First-principles data

Task: estimate the DFT (PBE) result for Bi₃Sb₅ (space group Cm).
Answer: unit-cell edge length a 9.478 angstrom, cell parameter along the b axis 8.881 angstrom, length of lattice vector c 6.474 angstrom, theoretical density 7.556 g/cm3, mean NN distance 2.972 angstrom and conventional-cell β 94.67 °

Task: estimate the revPBE result for Sr₂TiMnO₆ (space group Fm-3m).
Answer: maximum spin magnetic moment on a single atom 2.295 μ_B